YIrSi3 [I4mm], structure optimized with r2SCAN
functional: PBEsol
ballistic conductance per area (across the (001) plane): 0.361 ×10¹⁵ S/m²
ballistic conductance per area (across the (100) plane): 0.357 ×10¹⁵ S/m²
ballistic conductance per area (across the (110) plane): 0.361 ×10¹⁵ S/m²
ballistic conductance per area (across the (101) plane): 0.373 ×10¹⁵ S/m²
ballistic conductance per area (across the (111) plane): 0.364 ×10¹⁵ S/m²

tetragonal P4mm PbTiO3(001) ferroelectric capacitor with Cr(001) electrodes under short-circuit boundary conditions, 17 cation planes with TiO2 outermost, Cr in the bcc structure strained to the film's in-plane cell, sharp-interface monodomain model
functional: PBEsol on r2SCAN+rVV10 geometries
remark: not checked against measurements; carriers spilled into the film in r2SCAN+rVV10, so barriers and fields reflect a pinned band edge, not the interface
out-of-plane electric field in the film (negative if it opposes the polarization): -1.4 MV/cm